Computed values

Compound  Space group  System  Theory  Remark  Result
a-GaZnO (Ga:Zn = 1:5)  -  Zn atom (bonded to 5 O; 3.85 Å from the defect) at an O vacancy with one H 2.6 Å away (charge -1; as H on metal; the missing O was bonded to 1 Ga and 2 Zn; the metals nearest to the vacant site are Zn at 1.4 Å, Zn at 1.5 Å, Zn at 1.8 Å, Ga at 2.5 Å and Zn at 2.9 Å)  DFT-r2SCAN  such values missed their lab check; a learned potential made the glass; it may ionize in a larger cell; metals trap two of the electrons, and in HSE06 such forms are almost never as stable as charge +1; the sign means little, as η is near 1  nuclear quadrupole coupling constant C_Q of ⁶⁷Zn 12.3 MHz; asymmetry parameter of the nuclear quadrupole interaction 0.94
hydroxyl-covered (0001) face of alpha-Al₂O₃ bearing 15.3 bridged OH groups per square nanometre  -  C atom (in C4H12N2Sb; bonded to 3 H and N; one of 4 alike) of the adsorbed product of the step O-H* + Sb(NMe2)3 → O-Sb(NMe2)2* + HNMe2, coverage 0.73 per nm²  HSE06 ΔSCF on r2SCAN+rVV10 geometries  its lab check passed, but had no case like this; the product may have lower forms; less sure, as electrons probably drifted into a level that the hole pulls down  E_B(C 1s) (adsorbate-free surface E_vac = 0, calibrated to one experimental line) 290.13 eV
α-cristobalite SiO2(101) with 4.9 single silanols per nm²  -  N atom (in C10H26MoN3O; bonded to H, C and Mo) of the adsorbed product of the step O-Mo(NtBu)2(NMe2)* + H2O → O-Mo(NtBu)(NHtBu)(NMe2)(OH)* (earlier: Mo(NtBu)2(NMe2)2 binds at O-H and loses NMe2 as HNMe2), coverage 0.61 per nm²  r2SCAN+rVV10  the product may have lower forms  r(N-H) 1.02 angstrom; r(N-C) 1.47 angstrom; r(N-Mo) 1.93 angstrom; Δz above the uppermost heavy atom of the adsorbate-free surface 2.7 angstrom
otherwise H-covered 4H-SiC(0001) with bilayer steps  -  reaction H(g) + CH3* → CH4(g) (abstraction by a radical) at a surface C atom at a step's edge, a neighbouring C bears H, 2.62 nm² cell  ωB97M-V//r2SCAN+rVV10 with a CCSD(T) cluster correction  r2SCAN+rVV10 missed its lab check on barriers  E_a (relative to the adsorbed state) 1.03 eV; transition state energy with respect to the isolated reactants 1.11 eV; backward barrier from the adsorbed products 2.53 eV; overall activation energy, largest rise from any state to a later one, with desorption included 1.11 eV
diamond-cubic germanium  -  Bi–S defect pair (BiGe–SGe), at the measured lattice, charge +1, C3v symmetry  DFT-r2SCAN  -  mean S–Ge distance over 3 neighbors of the defect S atom in a 64-site cell with one k-point 2.402 angstrom; total spin moment m_spin 0 μB
rhombohedral lanthanum aluminate  -  diffusion of interstitial Sb, path: the lowest for long-range travel, charge +3  DFT-r2SCAN  rough, as the host's stress is far from linear; a rival form or path lies close; an unconfirmed saddle; not checked against measurements  activation energy for migration under hydrostatic strain, volume change -1.5% 1.893 eV; activation energy for migration under hydrostatic strain, volume change +1.5% 1.678 eV; migration barrier E_m (ε_biaxial = +2%, (001) plane) 1.510 eV
a-InZnO (In:Zn = 1:1)  -  19 O atoms (those within 4 Å of the defect) at an O vacancy with one H 3.4 Å away (charge -1; as H on metal; the missing O was bonded to 3 In and 1 Zn; the metals nearest to the vacant site are Zn at 1.6 Å, In at 1.9 Å, In at 1.9 Å, In at 2.8 Å and In at 3.4 Å)  DFT-r2SCAN  not checked against measurements; a learned potential made the glass; it may ionize in a larger cell; metals trap two of the electrons, and in HSE06 such forms are almost never as stable as charge +1; without the cell's charged background, about 0.2 eV higher per unit of positive charge  average initial-state O 1s core-level binding energy shift relative to the same atoms in the defect-free structure -0.01 eV
rutile-type TiO₂ with 2 substitutional La on the Ti sublattice and 1 vacancy on the O sublattice per 16-formula-unit cell  -  lowest arrangement found, stress-free, space group P1, the ideal rutile cell's axes a ≤ b  DFT (LDA)  not checked against measurements; the rutile cell is partly reconstructed; the rutile cell can't hold a distortion that may lower it; undoped rutile TiO2 comes out much too soft; includes local shifts around the defects  average polar displacement of Ti along a 0.006 angstrom; average polar displacement of Ti along b 0.019 angstrom
Ga₂SeTe₂ quintuple layer of α-In₂Se₃ type (Te-Ga-Te-Ga-Se from the top)  -  the polar form is the one with its fourfold metal below, in the reversed form with its fourfold metal above, on the polar form's lattice  DFT (LDA)  not checked against measurements  valence band maximum with respect to the top-surface vacuum level -4.220 eV; E_CBM w.r.t. the vacuum above the top surface -4.058 eV
bare Pd(111)  -  ordered monolayer of the carboxylic acid C19H38O2 (R-COOH → RCOO* + ½ H2, R = octadecyl), 3.81 molecules per nm², 1 per cell  r2SCAN+rVV10 on rev-vdW-DF2 geometries  this kind of calculation missed its lab check; r2SCAN+rVV10's magnetism here may be an artefact; such changes were mostly too negative  change in work function after coating (Δφ) -1.00 eV
antipolar o-Hf₀.₅Zr₀.₅O₂ (211) film (Pbca, freestanding, 5 cation layers thick)  -  indexed on a 10.0 × 5.2 × 5.1 Å cell, Hf and Zr in alternate planes, with 4 × (O replaced by NH) on each face per 90 Å² cell  r2SCAN+rVV10  not checked against measurements  surface stress σ_s parallel to the 7.29 Å side of the cell (+ tensile, − compressive) 3.17 N/m; τ_⊥ (surface stress normal to the 7.29 Å cell edge, tension positive) 3.03 N/m; shear surface stress along the 7.29 Å cell edge (absolute value) 0.16 N/m
Ge substituting for Cu at the (112)[1-10] symmetric tilt grain boundary in θ-CuAl2  -  one solute atom per 0.83 nm²  DFT-PBEsol  not checked against measurements; a lower, rearranged form isn't counted; the fracture surfaces are metastable  change in Griffith work of interfacial separation per solute atom (Rice-Wang, negative if embrittling), solute at the energetically preferred site on either fracture surface -1.10 eV
Ir(111), with a quarter layer of O in fcc hollows (2×2)  -  band of the C-H stretch of CH2 bonded to two C (the highest in wavenumber of 3 such; 2 modes per cell) at the reacting site after the step Ru(EtCp)2 → C14H17Ru* + H* (Ru(EtCp)2 dissociates at a C-H bond of an ethyl's CH3), 1.0 nm² cell  DFT-PBEsol  the product may have lower forms  d_avg of the bonds involved in the stretching mode 1.109 angstrom
H₂O* dissociation to OH* and H* on the PhEt-covered Mo(110) surface (1.7 PhEt/nm²)  -  1.75 nm² cell, PhEt: ethylbenzene  harmonic transition-state theory on r2SCAN+rVV10//rev-vdW-DF2  the same calculation in rev-vdW-DF2 missed its lab check on clean surfaces' barriers; the search may have missed a lower arrangement of the layer; any barrier to entering the layer is left out  log10 of the reactive sticking probability at 300 °C, assuming no blocking by the layer -0.4
Li_i in amorphous Ni₆₀Nb₄₀  -  relaxed from the largest voids, mean over sites  PBEsol on r2SCAN geometries  the same calculation in r2SCAN missed its lab check; a learned potential made the glass; some hops don't start from their lowest state; single hops understate the barrier to diffusion  min E_m (single hop) 1.00 eV
Ti₅Si₃ film grown by thermal ALD from sequential TiCl₄ and SiH₂Cl₂ exposures, in that order, on Si/Ti-terminated Ti₅Si₃(0001)  -  doses: 10 Pa for 2 s then 100 Pa for 10 s, with 5 s purges  a mean-field microkinetic model on rev-vdW-DF2 (worse than guessing on published processes)  this model missed its lab check; some by-products' volatility is assumed; etching, with solid TiCl3 favoured; that may be false, as this functional puts deposition too far uphill  net Si loading per cycle at T = 200 °C -0.64 atoms/nm²; net Ti loading per cycle at T = 200 °C -1.1 atoms/nm²
monoclinic (P21/c) Hf0.25Zr0.75O2 with Sc on 12.5% of the cation sites and compensating vacancies on 3.12% of the O sites  -  stress-free, one quasi-random Zr21Hf7Sc4O62 cell  r2SCAN+rVV10  not checked against measurements  bulk modulus (Voigt–Reuss–Hill average) 182 GPa; shear modulus (Voigt–Reuss–Hill average) 89 GPa
non-crystalline In–Ga–Zn oxide with [In]:[Ga]:[Zn] = 3:1:2  -  Zn atom (bonded to 5 O; to 6 O without the defect; 3.68 Å from the defect) at an O vacancy holding two H (charge +2; as one H on metal and a hydroxyl; the missing O was bonded to 1 In and 2 Zn; nearest metals Zn at 1.9 Å, Zn at 2.0 Å, In at 2.1 Å, In at 3.3 Å and Ga at 3.4 Å)  DFT-r2SCAN  not checked against measurements; a learned potential made the glass; without the cell's charged background, about 0.2 eV higher per unit of positive charge; with the core hole its sign may differ  Zn 1s binding energy shift without final-state effects, relative to the Zn average in the defect-free film -0.26 eV; Zn 1s BE shift (initial state only, same atom, defective minus pristine) 0.07 eV
Nb_2 cluster adsorbed on Ti(0001)  -  lowest form found, unreacted with the surface  DFT-PBEsol  the same calculation in r2SCAN+rVV10 missed its lab check; includes a change of the slab's own moment; the program warned about an electronic state; the slab's magnetism may be an artefact  energy gain per atom on clustering of isolated adatoms (positive if clustering is favourable) 0.54 eV; energy to remove one atom from the cluster as an isolated adatom 1.07 eV; excess energy per atom relative to the bulk metal 1.05 eV; energy released per atom on forming the adsorbed cluster from free gas-phase atoms (positive if exothermic) 6.65 eV
gas-phase protolysis PtH(CH3)(cod) + H2 → PtH2(cod) + CH4  -  cod: 1,5-cyclooctadiene  transition-state theory with Eckart tunneling on ωB97M-V//ωB97X-D3(BJ)  this method missed its lab check on rates  log10 of the per-collision reaction probability at 100 °C in the high-pressure limit -17.7; log10 of the per-collision reaction probability at 200 °C in the high-pressure limit -14.8; log10 of the per-collision reaction probability at 300 °C in the high-pressure limit -12.9; log10 of the per-collision reaction probability at 400 °C in the high-pressure limit -11.6
cubic gallium phosphide  -  Hf atom occupying a Ga lattice site (HfGa), charge +1, atom: Ga with 4 P at 2.35 to 2.39 Å, 3.9 Å from the defect  r2SCAN ΔSCF  such values missed their lab check, which had only other elements; one k-point can split like atoms by about 0.3 eV  Ga 2p core-level shift (CLS) referenced to the ideal bulk crystal 0.34 eV; Ga 2p BE shift due to initial-state effects, relative to the perfect lattice 0.35 eV; screening contribution to the Ga 2p binding-energy shift with respect to the pristine crystal -0.01 eV
Al₄Sb₃As  P4̄3m  C atom occupying a Sb lattice site (CSb), an ordered alloy  r2SCAN+rVV10 with HSE06 band edges  this method missed its lab check  most positive thermodynamically stable charge state 0.00 e; lowest value of q among the stable charge states -1 e
reaction AlH3(N(CH3)3)(g) + 1/2 [NiCl2]2(g) → NiAl(s) + N(CH3)3(g) + 1/2 H2(g) + 2 HCl(g)  -  -  optB88-vdW//rev-vdW-DF2  this method missed its lab check, putting depositions too far uphill  reaction energy from total electronic energies -1.83 eV; reaction free energy at 200 °C with each gas at 1 bar -2.90 eV; reaction free energy at 300 °C with each gas at 1 bar -3.12 eV; reaction free energy at 400 °C with each gas at 1 bar -3.33 eV
CpRh(C4H6) + CH₃OH gas-phase protolysis to Rh(CH₂CHCHCH₂)(CH₃O) + CpH  -  -  ωB97X-D3(BJ)  -  interatomic distance R(H-C) of the newly created bond in the second product 1.11 angstrom; Mayer bond order of the second product's new hydrogen–carbon bond 0.92
metal-insulator-metal stack (amorphous SiO₂, TaN(001) electrodes, O excess of 4.0 atoms/nm²)  -  Si atom (bonded to 3 O at 1.65 to 1.70 Å and 1 Si at 2.41 Å; 1.2 Å from the defect's centre; 5.1 Å into the amorphous SiO2 from the electrode's outer plane) at an O vacancy (3.9 Å into the amorphous SiO2 from the electrode's outer plane) in a stack  DFT-r2SCAN  one small model of the interface  Bader partial charge q of silicon (ground state) 2.37 e; screening charge (electrons gained) on the core-hole atom in bands within roughly 1 eV of E_F 0.10
gas-phase dissociative electron attachment e⁻ + VCpF → VF + Cp⁻  -  -  B2GP-PLYP-D3(BJ)//ωB97X-D3(BJ)  not checked against measurements  thermochemical onset at 0 K 2.82 eV
wurtzite GaN with Fe on 16.7% of the cation sites  -  stress-free, one quasi-random Ga40Fe8N48 cell  r2SCAN+rVV10  an electronic state is unsure  average Bader charge per Ga atom 1.67 e; average Bader charge per Fe atom 1.55 e; average Bader charge per N atom -1.65 e
tetragonal strontium titanate  -  Re atom occupying a Ti lattice site (ReTi), net spin 0 μB at charge +3 and 1 μB at charge +2  DD-r2SCAN + one-dimensional multiphonon theory with HSE06 coupling  the carrier changes its orbital on the way; depends on the cell's size; may include a distortion of the host itself; from an extrapolated curve; other routes probably dominate; such values missed their lab check badly, and real capture can be far faster  direct MPE electron capture cross section at 300 K (initial charge +3) 1.8e-15 cm²
neutral Re atom interacting with a neutral Ir atom in vacuum  -  lowest electronic state found, the interaction energy over the bare nuclei's repulsion  scalar-relativistic r2SCAN  not checked against measurements  screening function at an interatomic distance of 0.45 Å 0.0411; screening function at an interatomic distance of 0.5 Å 0.0321; screening function at an interatomic distance of 0.6 Å 0.0195; screening function at an interatomic distance of 0.7 Å 0.0124; screening function at an interatomic distance of 0.8 Å 0.00808; screening function at an interatomic distance of 0.9 Å 0.00532
interstitial H near the interface of Al2O3 on In0.5Ga0.5As(110)  -  0.3 Å into the amorphous Al2O3 from interface 2, the lower (110) face of In0.5Ga0.5As against Al2O3, bonded to 1 As at charge +1, bonded to 1 As at charge -1  DFT-HSE06  one site in one model  net spin magnetic moment in charge state -1 0.00 μB; shortest bond distance from the H atom, to a neighbouring As, charge state -1 1.519 angstrom; IAO charge on the hydrogen atom (q = -1) -0.01 e
monoclinic HfO2  P21/c  F on O's site next to La on Hf's site, charge +1, spin 1/2, on the O site with 3 Hf at a mean 2.08 Å, about C1 symmetry, nucleus: Hf with 7 O at 2.02 to 2.46 Å, 2.04 Å from the atom with the most spin  DFT-HSE06  the isotropic part lacks core polarization  ¹⁷⁷Hf isotropic hyperfine parameter a_iso -23.0 MHz; axial part (A∥ − A_iso)/2 of the ¹⁷⁷Hf hyperfine tensor -1.01 MHz
fluorinated ZnO(101̄0) surface of wurtzite, 11.9 F per nm²  -  surface Zn atom (bonded to 3 O and 2 F; 1.4 Å below the adsorbate-free surface's top heavy atom) beside intact adsorbed iPrOH, coverage 0.75 per nm²  PBEsol ΔSCF on r2SCAN+rVV10 geometries  its lab check passed, but had no case like this; the surface is metastable, as it has a lower form; a bond of the surface opens  Zn 2p3/2 CLS relative to the substrate component 0.12 eV